With PBE0-D3(BJ)//ωB97X-D3(BJ), we obtain for the gas-phase dissociative ionization e⁻ + SiHClI → SiHI⁺ + Cl + 2 e⁻ (remark: not checked against measurements) a thermochemical threshold energy at 0 K of 12.12 eV. Calculations on MoO(C2H5)Cl3(a) → MoO(C2H4)Cl3(a) + H(a) on the Mo(110) facet with harmonic transition-state theory on RPBE//rev-vdW-DF2 (remark: only an estimate, as no saddle converged) yield a log10 of the forward rate constant in s⁻¹ (200 °C) of 11.6, a log10 of the forward rate constant in s⁻¹ (300 °C) of 11.8, a log10 of the forward rate constant in s⁻¹ (400 °C) of 11.9 and a log10 of the backward rate constant in s⁻¹ (300 °C, per site at unit coverages) of 5.2. Calculations on the gas-phase dissociative ionization e⁻ + SiCl2(NCMe) → SiCl(NCMe)⁺ + Cl + 2 e⁻ (NCMe: acetonitrile) with PBE0-D3(BJ)//ωB97X-D3(BJ) (remark: not checked against measurements) yield a thermochemical threshold energy at 0 K of 10.19 eV. Calculations on the aqueous reaction H2O + Si(OH)3(NHSiF3) → Si(OH)3(NH2) + SiF3(OH) (undissociated molecules at 1 mol/L in pure water, no explicit solvent) with DLPNO-CCSD(T)/CBS//B3LYP-D4 plus ωB97M-V/SMD solvation (remark: checked against only a few measurements) yield a Gibbs energy of reaction at 25 °C of -32.3 kJ/mol. Calculations on the gas-phase dissociative electron attachment e⁻ + MoMeCl5 → MoMeCl4⁻ + Cl with ωB97M-V//ωB97X-D3(BJ) (remark: not checked against measurements; far from the other functionals) yield a thermochemical threshold energy at 0 K of -2.80 eV. Calculations on an O atom (bonded to 1 In, 1 Ga and 2 Zn; 3.72 Å from the defect) at interstitial H (charge +1; as a hydroxyl; nearest metals Ga at 2.4 Å, Zn at 2.5 Å, Ga at 3.2 Å, In at 3.3 Å and In at 3.6 Å) in amorphous InGaZnO_x (In/Ga/Zn molar ratio 1/1/2) with r²SCAN (remark: not checked against measurements; a learned potential made the glass; without the cell's charged background, about 0.2 eV higher per unit of positive charge; with the core hole its sign may differ) yield an initial-state O 1s binding-energy shift (relative to its element's mean in the defect-free film) of 0.39 eV and an initial-state O 1s binding-energy shift (relative to the same atom without the defect) of 0.01 eV. Calculations on the reaction O-H* + Ru(EtCp)2 → O-Ru(EtCp)* + EtCpH (Ru(EtCp)2 = bis(ethylcyclopentadienyl)ruthenium) at a full inhibitor layer of butylphosphonic acid (bound by BuPO3H2 + OH* → PC4H10O3* + H2O; 5.4 per nm²), less one molecule per cell, on a-Al2O3 slab with 7.2 surface OH per nm² (lateral cell area 1.11 nm², under 10 Pa of gas) with transition-state theory on optB88-vdW//r2SCAN+rVV10 (remark: not checked against measurements; a structure isn't fully relaxed; from a constrained structure, not a true saddle; one patch of a glass that a learned potential made; the reference layer relaxed to a lower form; the slab has a lower form; with estimated vibrations) yield a log10 of the rate constant of the reaction from the adsorbed state in s⁻¹ (250 °C) of -50.5. Calculations on Be on Al's site in MgAl2O4 spinel [Fd-3m] with HSE (remark: a lower state may be missing; not checked against measurements) yield a zero phonon line (electron capture at charge 0) of 5.77 eV, a relaxation energy (electron capture at charge 0) of 1.38 eV, a mean phonon energy (electron capture at charge 0) of 77 meV, a lower bound on the Huang Rhys factor (electron capture at charge 0) of 17.9, a classical barrier to nonradiative capture (electron capture at charge 0) of 3.51 eV and an emission peak if radiative (electron capture at charge 0) of 4.39 eV. With DD-PBE0, we obtain for N on O's site in amorphous In-Zn oxide (In:Zn = 1:2) (at an O site originally bonded to Zn at 1.88 Å, In at 2.03 Å, In at 2.05 Å, Fermi level at the conduction band minimum, against ½N2 and ½O2) (remark: a learned potential made the glass; not checked against measurements, and a related check on crystals missed; a single hole may be bound too weakly; one site in one model) a formation energy (charge 0) of 4.59 eV. With HISS, we obtain for Li on Hf's site in monoclinic HfO2 [P21/c] (net spin 3 μB at charge +2 and 2 μB at charge +1) (remark: the same atoms are lower as another defect; the spin is unsure; such values missed their lab check) a vertical emission energy if radiative (electron capture at charge +2) of 4.36 eV. With PBE0-D3(BJ)//ωB97X-D3(BJ), we obtain for gaseous RuH4 (name: ruthenium tetrahydride) (remark: not checked against measurements) a vertical ionization energy of 8.69 eV, an adiabatic ionization energy (the cation is rearranged) of 7.88 eV, a vertical electron affinity of 0.32 eV, an adiabatic electron affinity of 0.81 eV and an anion vertical detachment energy of 1.98 eV. Calculations on an O atom (neighbours Zn at 2.02 Å (which has 4 O), Zn at 2.04 Å (4 O), In at 2.18 Å (5 O), In at 2.21 Å (6 O)) in amorphous InGaZnO_x (In/Ga/Zn molar ratio 5/1/3) (pristine, quenched model 3, 1 eV broadening, energies calibrated against the measured ZnO peak) with LAK with a full core hole on r2SCAN geometries (remark: not checked against measurements; a learned potential made the glass) yield a peak cross-section of the O K-edge absorption (1st of 5 peaks) of 0.91 Mb, a peak cross-section of the O K-edge absorption (2nd of 5 peaks) of 0.79 Mb, a peak cross-section of the O K-edge absorption (3rd of 5 peaks) of 0.63 Mb, a peak cross-section of the O K-edge absorption (4th of 5 peaks) of 0.47 Mb and a peak cross-section of the O K-edge absorption (5th of 5 peaks) of 0.39 Mb. Calculations on NHN* dissociation to NH* and N* on HfN(100) with mixed Hf/N termination with r2SCAN+rVV10//rev-vdW-DF2 (remark: not checked against measurements; the program warned about an electronic state) yield a reaction energy (each species adsorbed separately) of -0.17 eV. Calculations on Cl2 on rutile TiO2(110) with a chlorinated surface of 2.6 terminal and 2.6 bridging Cl per nm² (molecular adsorption, coverage 0.87 nm⁻²) with r2SCAN+rVV10 (remark: not checked against measurements; depends on the slab's thickness) yield an adsorption energy (negative if bound) of -0.86 eV. With HSE06 ΔSCF on r2SCAN geometries, we obtain for an O atom (neighbours Ga at 1.82 Å (which has 4 O), In at 2.16 Å (6 O), In at 2.28 Å (4 O); 2.71 Å from the defect) at interstitial H (charge -1; as H on metal; nearest metals In at 1.7 Å, Ga at 2.9 Å, In at 2.9 Å, Ga at 3.4 Å and Ga at 3.5 Å) in low-density amorphous InGaZnO4 (5.53 g/cm³) (remark: not checked against measurements; a learned potential made the glass; usually not the lowest form at this charge; includes a lasting rearrangement of the glass; without the cell's charged background, about 0.2 eV higher per unit of positive charge) a core-level O 1s binding-energy shift (relative to its element's mean in the defect-free film) of -0.65 eV. With r2SCAN+rVV10, we obtain for a 3-atom W cluster on bare GaN(10-10) (lowest form found, unreacted with the surface) (remark: this method missed its lab check) a binding energy per atom against isolated adatoms (positive if bound) of 1.01 eV, an energy per atom relative to the bulk metal of 3.15 eV and a binding energy per atom against free atoms (positive if bound) of 5.20 eV.